## VSn4S8Se2 [P3m1]
hybrid DFT (HSE06) results
largest atomic spin magnetic moment: 1.374 Bohr magnetons

## La6C2SnSb [Fm-3m]
LAK results
theoretical bandgap: 0.00 eV